{"formula": "BaHgO2", "sg": "R-3m", "xc": "DFT-r2SCAN", "energy above the convex hull [meV atom⁻¹]": 0.0, "cohesive energy [eV atom⁻¹]": 3.82, "calculated density [g cm⁻³]": 6.44, "formation energy E_f calculated with spin–orbit coupling (SOC) [eV atom⁻¹]": -1.792}
{"formula": "YScO3 (yttrium scandate)", "sg": "Ibca", "case": "for T = 300 K", "xc": "DFT-r2SCAN", "phononic part of the thermal conductivity [W/mK]": 7.4, "lattice thermal conductivity κ_pure of isotopically pure material [W/mK]": 7.4, "lattice contribution to the thermal conductivity with 100 nm grains [W/mK]": 4.7, "phonon thermal diffusivity Dph [mm²/s]": 3.0, "constant-volume heat capacity [MJ/(m³ K)]": 2.44, "anharmonic phonon linewidth as a percentage of phonon frequency (weighted by heat capacity)": 1.9, "experimental value": "YScO3 (cubic sesquioxide, Ia-3): thermal conductivity = 4.1 W/(m K) (single crystal, undoped)"}
{"formula": "KNiAsO4", "sg": "R-3", "case": "for T = 600 K", "xc": "r²SCAN+U", "v_median of heat carriers along the axis of smallest κ [km s⁻¹]": 2.0, "median relaxation time of heat-carrying phonons along the lowest-κ direction [ps]": 11}
{"formula": "D024 ZrPt3", "sg": "P63/mmc", "case": "electron transport", "xc": "r²SCAN+SOC", "remark": "The undoped crystal's own electrons and holes change the coefficient by 10 μV/K or more up to 10²¹ per cm³ at 300 K, up to 10²¹ at 600 K and up to 10²¹ at 900 K, and the second set's often at heavier doping and lower temperature too. Those values, of which some even have their sign reversed, hang on the overlap, and on giving electrons and holes the same relaxation time. HSE06 gives these bands no gap", "S (300 K, doping 1e+18 cm⁻³) [μV/K]": -4, "S (300 K, doping 1e+19 cm⁻³) [μV/K]": -4, "S (300 K, doping 1e+20 cm⁻³) [μV/K]": -4, "S (300 K, doping 1e+21 cm⁻³) [μV/K]": -2}